Calculated properties

corundum (aluminum oxide), C(Al)-Cl(O) complex, charge +1, C1 symmetry, local vibrational mode: the 2nd highest of 3 / RPBE at r²SCAN's lattice (remark: its lab check passed, but had no case like this) / harmonic wavenumber ν̃: 992 cm^-1
β-Si3N4(0001) slab capped with 6.0 NH2/nm² and 6.0 NH/nm², etch step (*N)2(*NH)Si(OH) + H2O(g) + NH3(g) → (*N)(*NH)Si(OH)2 + *NH + NH3(g) (H2O breaking the Si-N back bond (to *N), with NH3 as the proton's relay), 1.50 nm² supercell / rev-vdW-DF2//r²SCAN+rVV10 (remark: not checked against measurements; a better way to the gas may need less) / desorption energy of the gas-phase product: 0.28 eV
an O vacancy with added 2 Cl near the interface of amorphous SiO2 on amorphous InGaZnO4, 1.3 Å into the amorphous InGaZnO4 from interface 1 / TASK (remark: one site in one model; a metastable level in HSE06; the glass itself may hold the carrier; its depth differs with its charge; the same calculation in HSE06 missed its lab check) / Et − Ev (+1/0), a-InGaZnO4: 0.19 eV
diamond cubic silicon, Au(Si)-Cr(i) complex, charge -1, spin 2, about Cs symmetry, nucleus: Au with 4 Si at 2.32 to 2.48 Å and 1 Cr at 2.59 Å, part of the defect, 2.59 Å from the atom with the most spin / PBEsol on HSE06 geometries (remark: not a gapped ground state in this method; sensitive to the k-mesh) / Voronoi atomic spin population ρ: -0.051 electrons
a-SiO2 terminated by OH at an areal density of 4.1 nm⁻², band of the O-C stretch of CH3 bonded to O (3 modes per cell) at the reacting site after the step O-H* + Si(nPr)(OMe)3 → O-Si(nPr)(OMe)2* + MeOH, 1.5 nm² supercell / r²SCAN+rVV10 (remark: not checked against measurements; one small patch, and a learned potential made the glass; the product may have lower forms) / IR intensity per cell with the field normal to the surface: 77 km/mol
one Se atom on defective freestanding ML 1H-WS2 (single S vacancy in the top plane) / rev-vdW-DF2 on r²SCAN+rVV10 geometries (remark: r2SCAN+rVV10 missed the one such barrier measured; bonds of the sheet break open; the guest pulls one of the sheet's atoms from its place; partly strain, at r2SCAN+rVV10's lattice constant) / energy relative to an adatom on the pristine sheet, at the transition state for passing through: 4.26 eV
W replacing Cu at the coincident-site interface formed by Al-terminated θ-CuAl2(001) and N-terminated WC-type TaN(0001), on the highest-compression Cu site, 1 solute per 1.08 nm², 3:15 surface-cell ratio, 15° in-plane rotation, TaN under 0.1% and -3.7% strain / r²SCAN (remark: not checked against measurements; an idealized interface, with no sites tried inside the TaN) / impurity segregation energy with respect to a substitutional lattice site in bulk CuAl2 (negative if bound): -0.26 eV
gaseous SiH(NsBu2), name: (di-sec-butylamido)hydridosilicon / G0W0@ωB97X-D3(BJ)//ωB97X-D3(BJ) / ionization energy of occupied level 13, counted from the highest, degenerate levels grouped: 17.0 eV / ionization energy of occupied level 14, counted from the highest, degenerate levels grouped: 18.7 eV / ionization energy of occupied level 15, counted from the highest, degenerate levels grouped: 19.5 eV
HfO2 [Pca21], C on O's site next to N on O's site, charge 0, spin 1/2, on the O site with 4 Hf at a mean 2.18 Å and the O site with 4 Hf at a mean 2.18 Å, about C1 symmetry, nucleus: O with 3 Hf at 2.01 to 2.26 Å, 2.59 Å from the atom with the most spin / HSE06 (remark: the electron may be partly the host's own) / isotropic part of the ¹⁷O hyperfine tensor: -10.6 MHz / ¹⁷O dipolar hyperfine coupling T (A∥ = a_iso + 2T): -4.23 MHz / quadrupolar coupling constant χ of oxygen-17: 1.85 MHz / electric field gradient asymmetry parameter: 0.36 / Voronoi atomic spin population ρ: 0.031 electrons / s-orbital spin population in the atom's PAW sphere: 0.001 electrons
amorphous In-Ga oxide (In:Ga = 1:1), O atom (bonded to 4 In; 2.93 Å from the defect) at two interstitial H from a split H2 (charge 0; as one H on metal and a hydroxyl; the metals nearest to either H are In at 1.8 Å, Ga at 2.3 Å, In at 2.7 Å, In at 2.7 Å and In at 2.8 Å) / r²SCAN (remark: not checked against measurements; a learned potential made the glass; with the core hole its sign may differ) / O 1s binding energy shift in the initial-state approximation, relative to the O mean in the pristine film: 0.27 eV / initial-state O 1s core-level shift (CLS) from the same atom's binding energy in the pristine structure: -0.06 eV
gaseous NbI4, name: niobium tetraiodide / binary-encounter-Bethe (BEB) theory on G0W0 levels//ωB97X-D3(BJ) (remark: not checked against measurements) / electron-impact total ionization cross section (TICS) at 8 eV: 0.0701 Å² / electron-impact total ionization cross section (TICS) at 10 eV: 0.544 Å² / electron-impact total ionization cross section (TICS) at 12 eV: 3.30 Å² / electron-impact total ionization cross section (TICS) at 15 eV: 9.08 Å² / electron-impact total ionization cross section (TICS) at 20 eV: 16.0 Å² / electron-impact total ionization cross section (TICS) at 30 eV: 23.7 Å²
reaction Rh(EtCp)(chd)* → Rh(cyclo[CH2CHCHCHCHCH])(EtCp)* + H* on Rh(211) precovered with 1.1 (EtCp) per nm², 1.78 nm² cell, chd: 1,3-cyclohexadiene / harmonic transition-state theory on r²SCAN+rVV10//rev-vdW-DF2 (remark: the same calculation in rev-vdW-DF2 missed its lab check on clean surfaces' barriers; the slab's lower magnetic state isn't used; may be too fast, as any rise to the separated fragments isn't counted) / common logarithm of the reaction probability per surface collision from the gas phase at 300 °C, layer blocking not included: 0.0
α-quartz germania, Si(Ge)-Si(Ge) complex, charge 0, C1 symmetry, local vibrational mode: the 10th highest of 16, in a phonon gap / r²SCAN / mode kinetic energy fraction on the second of the defect's two Si atoms: 0.31 / proportion of the vibrational mode's kinetic energy carried by an O neighbour 1.63 Å away from the Si of the defect (greater share of 2 such neighbours): 0.25 / fractional contribution to the mode's kinetic energy from the smaller contributor of 2 oxygen atoms 1.63 Å from the defect's silicon: 0.14 / fractional contribution of a nearby germanium atom to the kinetic energy of the mode (greater of 2 such contributions): 0.08 / fraction of the mode's kinetic energy on a nearby Ge atom (smaller contribution of 2 such atoms): 0.07 / KE(Si)/KE(mode) for one of the defect's two Si atoms: 0.03
the aqueous equilibrium [Ag(C3H3O4)(H2O)3] ⇌ [Ag(C3H2O4)(H2O)]⁻ + 2 H2O + H⁺, ligand, in any protonation state: malonate / ωB97M-V/SMD//B3LYP-D4 with 12 explicit outer waters (remark: this method missed its lab check; the method's mean absolute error on like measurements is 1.6 log units) / acid dissociation constant (pKa) at 25 °C: 3.1 / standard Gibbs free energy change for the reaction at 25 °C: 17.8 kJ mol⁻¹
Si22C22O33H66 model of organosilicate glass (SiCOH) with a methyl-to-silicon ratio of 1, reaction Si-CH3 + HBr → Si-Br + CH4 of one molecule with one Si-CH3 bond, pre-reactive complex, single site picked for low TS energy, d(Si–C) = 1.85 Å, attacked Si coordination 2 O + 2 C, leaving C coordination 3 H + 1 Si, angles to the bond at C = 111°, 111°, 113° / r²SCAN+rVV10 (remark: the glass is a bond-switching model) / r(Si_attacked–C_leaving): 1.85 Å / d(Si–Br) between the attacked atom and the Br from the molecule: 4.23 Å / distance between the Br of the molecule and the transferred H: 1.43 Å / distance d(C–H) between the leaving and transferred atoms: 3.12 Å
amorphous InGaZnO4, O atom (bonded to 2 In and 2 Zn; 2.68 Å from the defect) at an O vacancy with one H 4.2 Å away (charge -1; as H on metal; the missing O was bonded to 2 In, 1 Ga and 1 Zn; the metals nearest to the vacant site are In at 1.6 Å, In at 2.0 Å, Zn at 2.2 Å, Ga at 3.3 Å and Ga at 3.4 Å) / LAK on r²SCAN geometries (remark: such values missed their lab check; a learned potential made the glass; metals trap two of the electrons, and in HSE06 such forms are almost never as stable as charge +1; the sign means little, as η is near 1) / C_Q(¹⁷O): -2.40 MHz